First-principles data

r²SCAN+U+rVV10 predicts that SrNiTeO$_{6}$ (P312, no. 149) has a V/N of 13.0 Å³ per atom.
r²SCAN+rVV10 gives C$_{5}$H$_{4}$O$_{3}$N$_{2}$S$_{2}$ (P-1, no. 2) a formation energy of -0.41 eV atom⁻¹.